- YTaO₄ (P-4m2, No. 115): GGA-PBEsol harmonic average of the effective mass of holes over crystal directions 1.349 m₀
- SnHfO4 (P-421m): r2SCAN+rVV10 harmonic average of the effective mass of holes over crystal directions 1.689 m₀
- tetragonal SrZrO₃ (I4/mcm, No. 140), [001] axis strained uniaxially by +0.8%: BLYP (remark: doubtful) harmonic average of the effective mass of holes over crystal directions 2.442 m₀
- Pb2InTaO6 (P4/mmm): vdW-DF-cx (remark: doubtful) harmonic average of the effective mass of holes over crystal directions 0.668 m₀